Calculations on Al2B3N5 in Imm2, No. 44 with r2SCAN yield an average volume per atom of 7.6 A^3/atom.

Calculations on Rb2AuCl in Cmcm, No. 63 with r2SCAN yield a lowest zone-center optical phonon frequency (negative if imaginary) of 23.47 cm⁻¹.

Calculations on SrCu2Sn2 in C2/m, No. 12 with PBEsol yield a lowest zone-center optical phonon frequency (negative if imaginary) of 93.80 cm⁻¹.

Calculations on BaSrPdGa in R3m, No. 160 with PBEsol yield a lowest zone-center optical phonon frequency (negative if imaginary) of 54.58 cm⁻¹.

Calculations on B4PAs2Sb in Pmm2 with PBEsol yield a lowest zone-center optical phonon frequency (negative if imaginary) of 134.0 cm⁻¹.

Calculations on CaLa2Al2 in Cmmm, No. 65 with mBEEF yield an E_form of -0.32 eV atom⁻¹.

Calculations on CsK4CuO2S in P4/mmm, No. 123 with r2SCAN+D3(BJ) yield a computed smallest valence-to-conduction band gap at the same k-point of 1.563 eV.

Calculations on cubic MnZrF6 (+1% biaxial strain in the (001) plane, other dimensions held) with r2SCAN yield a maximum spin magnetic moment on a single atom of 4.446 Bohr magnetons, an elastic strain energy of 2.125 meV per atom and a ⟨σ∥⟩ (tension positive) of 1.886 GPa.

Calculations on gamma-MoC in P-6m2, No. 187 (+2% biaxial strain in the (10-10) plane) with PBEsol+DMFT yield a maximum dynamically screened moment of a d shell in the paramagnetic state of 0.028 Bohr magnetons, a largest instantaneous d-shell magnetic moment of 1.708 Bohr magnetons and a ratio of the quasiparticle effective mass to the band mass of 1.063.

Calculations on GaAl3N3As in Cm, No. 8 (at 4 GPa) with HSE06 yield an average volume per atom of 12.9 A^3/atom.

Calculations on Co3AlNi2 in P3m1, No. 156 with PBEsol yield a polycrystalline transverse sound velocity of 3.421 km/s and a ΘD (elastic) of 513.7 K.

With SevenNet-l3i5 (machine-learned potential), we obtain for AgZrPd2 in P4/mmm, No. 123 (remark: without LO-TO splitting) a highest Γ-point phonon frequency of 155 cm⁻¹.

With LDA, we obtain for Na2PbBr4 in Cmmm, No. 65 a me* of 0.52 m0.

With r2SCAN, we obtain for CrRh4 in I4/m an E_form of -0.09 eV atom⁻¹.

Calculations on Sc3HfZr2Ir6 in C2/m, No. 12 with PBEsol yield a compression modulus of 198 GPa.

With HSE06, we obtain for MgCdZn3S5 in R3m, No. 160 (+2% uniaxial strain along [1-100]) a computed band gap of 2.83 eV.